Calculated properties

Within r2SCAN+SOC, Ti2FeNiPt2Al2 (space group P-4m2, #115) is found to have a Fe orbital moment for magnetization along the c axis of 0.018 μB and an orbital magnetic moment of iron with spins along the a axis of 0.019 μB.